{"compound": "amorphous In-Ga oxide (In:Ga = 1:1)", "system": "O atom (bonded to 3 Ga; 3.24 Å from the defect) at an O vacancy holding one H (charge -1; as H on metal; the missing O was bonded to 3 In and 1 Ga; nearest metals In at 1.6 Å, Ga at 1.7 Å, In at 2.4 Å, In at 2.4 Å and Ga at 3.6 Å)", "method": "DFT-r2SCAN", "remark": "not checked against measurements; a learned potential made the glass; metals trap two of the electrons, and in HSE06 such forms are almost never as stable as charge +1; without the cell's charged background, about 0.2 eV higher per unit of positive charge; with the core hole its sign may differ", "initial-state ΔBE(O 1s) vs. the O mean in the defect-free film [eV]": 0.87, "change in the atom's initial-state O 1s binding energy on introducing the defect [eV]": -0.22}
{"compound": "Ruddlesden-Popper Sr5Ti4O13 with 1 Pb for Sr in 2 formula units", "system": "stress-free, space group P1", "method": "r2SCAN+rVV10", "remark": "not checked against measurements", "calculated band-gap energy [eV]": 1.76}
{"compound": "interstitial H near the Al2O3/Al0.25Ga0.75N(0001) interface", "system": "depth 0.9 Å in Al0.25Ga0.75N from interface 2 (N-polar (000-1) Al0.25Ga0.75N/Al2O3), q = +1: bonded to 1 N, q = -1: bonded to 2 Al", "method": "TASK", "remark": "one site in one model; shallow levels aren't counted; its depth differs with its charge", "equilibrium trap charge state with the Fermi level at Ev of Al0.25Ga0.75N [e]": 1, "q (EF at Al0.25Ga0.75N CBM) [e]": -1}
{"compound": "reaction Al(iPr-amd)Cl2* → Al(iPr-amd)Cl* + Cl* on Al/Cu-terminated η2-CuAl(001) (axes b < c < a)", "system": "iPr-amd: N,N'-diisopropylacetamidinate", "method": "harmonic transition-state theory on RPBE//rev-vdW-DF2", "log10 of the reverse rate constant in s⁻¹ at 300 °C, per site at unit coverages": 11.5, "common logarithm of the reaction probability per molecule striking the surface from the gas at 300 °C": -9.7}
{"compound": "third intermediate in the aqueous cleavage of the Si-O bond of SiF3-OZr(OH)3 (a cluster model of a silicate of Zr) by water", "system": "3 further explicit waters, in pure water, associative path; at this point: adduct", "method": "ωB97M-V/SMD//B3LYP-D4", "Si-O Wiberg bond order (bond to the leaving group)": 0.49, "IAO charge on the central Si atom [e]": 1.96, "leaving O atom charge (IAO) [e]": -0.84}
{"compound": "clean monoclinic HfO2(-111)", "system": "ordered monolayer of the carboxylic acid C8H8O2 (R-COOH → RCOO* + H*, R = benzyl, H* on a surface anion), coverage 2.29 molecules nm⁻², 1 per surface cell", "method": "optB88-vdW on rev-vdW-DF2 geometries", "remark": "this kind of calculation missed its lab check; such changes were mostly too negative", "coating-induced vacuum level shift without band bending [eV]": -1.32}
{"compound": "Ba-doped, O-deficient tetragonal HfO2 (P42/nmc) with Ba on 6.25% of cation sites and compensating vacancies on 3.12% of O sites", "system": "in-plane lattice fixed to the polar phase's (001) plane at -2% biaxial strain, most stable orientation of this phase, one Hf30Ba2O62 special quasirandom structure", "method": "DFT-r2SCAN", "remark": "not checked against measurements; the tetragonal cell is distorted, and is tetragonal only on average", "smallest pseudocubic lattice constant [Å]": 4.929, "intermediate pseudo-cubic cell parameter [Å]": 5.189, "longest cell edge in the pseudocubic setting [Å]": 5.256}
{"compound": "InAlP2 (P-4m2) containing 1.4×10²¹ Ge atoms/cm³ in place of 12.5% of the Al atoms", "system": "long-range-ordered alloy, regularly spaced neutral dopants, constrained to the pristine r2SCAN cell, no SO coupling", "method": "HSE06 on r2SCAN geometries", "remark": "not checked against measurements", "doping-induced valence band edge shift (aligned at the host cores) [eV]": -0.028, "retained spectral weight at the valence band maximum (VBM) [%]": 99, "projection of the VBM state onto Ge [%]": 0.8, "valence band edge spin splitting (minority minus majority) [eV]": 0.034, "CBM shift upon doping, with host-core alignment [eV]": -0.037, "spectral weight retained by the conduction band edge [%]": 99}
{"compound": "surface step NiCl2* + Si* → NiCl* + SiCl* on the Si-terminated NiSi2(111) surface carrying 15.6 preadsorbed Si per nm²", "system": "periodic surface cell of 1.15 square nanometres", "method": "rev-vdW-DF2", "remark": "this method missed its lab check on clean surfaces' barriers; an adsorbed state may be short-lived; the surface itself rearranges; a lower path, on which other bonds change too, may exist; the path may rise further; only an estimate, as no saddle converged", "activation energy of the reverse reaction from the separately adsorbed products [eV]": 0.97}
{"compound": "5-fold site on the GaF3(01-12) surface", "system": "ligand transfer F* + Ga(CH3)3 → CH3* + GaF(CH3)2, which hands CH3 to a top Ga atom (originally bonded to 5 F), in-plane supercell area: 2.01 nm2", "method": "rev-vdW-DF2//r2SCAN+rVV10", "remark": "r2SCAN+rVV10 missed its lab check on barriers; a more strongly bound state lies off this path; no saddle was found", "Ea,overall (largest rise from any state to a later one, incl. desorption) [eV]": 1.89}
{"compound": "first intermediate in the cleavage of the Si–Ge bond of the SiGe cluster model Si(GeH3)(OH)2-GeH3 by HF2⁻ in water", "system": "2 further explicit waters, etchant at 1 mol/L, associative path; at this point: adduct", "method": "B3LYP-D4/C-PCM", "length of the Si–Ge bond to the leaving group [Å]": 2.403, "silicon–fluorine distance in the new bond [Å]": 1.795, "angle subtended at the central atom by the added group and the leaving group [deg]": 87}
{"compound": "uncharged 180° domain wall in SnS-type SiS monolayer", "system": "initial wall position between rows, 10-cell supercell containing two walls", "method": "r2SCAN+rVV10", "remark": "not checked against measurements; the wall may be at a saddle, and functionals differ widely", "domain wall energy (negative if stripe domains are favored) [meV/Å]": 196.69, "wDW from the steepest inter-row gradient [Å]": 1.6, "maximum polar displacement between domain walls normalized to the single-domain value": 1.14}
{"compound": "pristine Ru(0001)", "system": "C atom (bonded to 3 H and C; one of 2 alike) of intact adsorbed HNEt2, adsorbed at a surface density of 0.99 × 10¹⁴ per cm²", "method": "r2SCAN on r2SCAN+rVV10 geometries", "ground-state QTAIM charge of C [e]": -0.02, "Bader charge on core-ionised C, counting the hole's positive charge [e]": -1.11, "Bader electron gain ΔN of the adsorbate in response to core ionization (overestimates the transferred charge)": 0.38}
{"compound": "magnesium substituting for cobalt at the coincidence interface between Si-terminated CoSi2(111) and β-Si3N4(0001)", "system": "area per solute 0.49 nm², supercell with 4:1 surface cells, rotation angle 0°, in-plane strains in Si3N4 of -1.2% and -1.2%", "method": "RPBE", "remark": "not checked against measurements; an idealized interface, with no sites tried inside the Si3N4; depends on the coverage, as the cell is narrow; the solute relaxes over 1 Å off that site", "segregation energy from its most stable form, off the lattice sites beside an empty Co site, in bulk CoSi2 (negative if bound) (most stable site) [eV]": -1.90}
{"compound": "β-Si3N4(0001) covered with NH2 (6.0 nm⁻²) and NH (6.0 nm⁻²)", "system": "band of the N-H stretch of weakly hydrogen-bonded NH2 bonded to Si (one mode per cell) at the reacting site before the step N-HfCl2(NH2)* + NH3 → N-HfCl(NH2)2* + HCl (earlier: HfCl4 binds at N-H and loses Cl as HCl, then NH3 replaces the grafted group's Cl with NH2, releasing HCl), slab model with a cell area of 1.5 nm²", "method": "DFT-PBEsol", "remark": "such values missed their lab check in r2SCAN+rVV10", "vibrational frequency in the harmonic approximation [cm^-1]": 3157}
{"compound": "amorphous InGaZnO_x (In/Ga/Zn molar ratio 1/3/6)", "system": "O atom (bonded to 1 Ga and 3 Zn; 3.95 Å from the defect) at an O vacancy with one H 4.0 Å away (charge -1; as H on metal; the missing O was bonded to 2 Ga and 2 Zn; the metals nearest to the vacant site are Ga at 1.3 Å, Zn at 1.8 Å, Zn at 2.0 Å, Zn at 3.1 Å and Ga at 3.6 Å)", "method": "DFT-r2SCAN", "remark": "not checked against measurements; a learned potential made the glass; metals trap two of the electrons, and in HSE06 such forms are almost never as stable as charge +1; includes a lasting rearrangement of the glass; without the cell's charged background, about 0.2 eV higher per unit of positive charge; with the core hole its sign may differ", "initial-state ΔBE(O 1s) vs. the O mean in the defect-free film [eV]": -0.17, "change in the atom's initial-state O 1s binding energy on introducing the defect [eV]": -0.16}